First-principles data

Calculations on Cu2GeHgSSe3 [Cm] with r2SCAN yield a ρ_calc of 6.22 g/cm³, an energy relative to competing phases of 11 meV/atom, a cohesive energy (E_coh) of 3.15 eV per atom and a total density of states (TDOS) at EF of 0.00 per eV per atom.
Calculations on the (0 1 1) CuInMgTe3 surface [C2221] with r2SCAN yield a VBM depth below vacuum of 5.12 eV.
Calculations on white tin (Sn) with the Boltzmann equation for a metal (r2SCAN, scaled by Ziman's formula, with PBEsol's spin-orbit correction) yield a ρph(77 K) from Ziman's formula (r2SCAN, with any SOC correction) of 2.41 μΩ cm.
Calculations on the (10-11) surface of CaGeSe2 [R-3m] with r2SCAN+rVV10 yield a surface energy γ of 0.48 J/m^2.
With r2SCAN, we obtain for In6Ni4Y [I-42m] an electron–phonon coupling constant times mean square phonon energy of 39.1 meV² and an ω_log (r2SCAN, with any SOC correction) of 11.2 meV.
With r2SCAN, we obtain for Bi4CdO9 [P2/c] a bulk modulus B0 of 97 GPa.
Calculations on GeNbSc [I4/mmm] with PBEsol yield a volume of 18.3 Å3/atom.
Calculations on orthorhombic Ca2Si [Pnma] (wavelength: 850, thickness: 1500, diameter: 30, bias: 3, gap: G0W0, bands: hse06) with a photodiode's simulation (drift-diffusion, with G0W0's gap, HSE06's carriers and r2SCAN+rVV10's spectrum) yield a photodetector bandwidth of 10.14 GHz, a photodiode quantum efficiency (QE) at 850 nm of 99 %, a bandwidth-efficiency product of 10.08 GHz and a saturation photocurrent density of 1556.3 A/cm².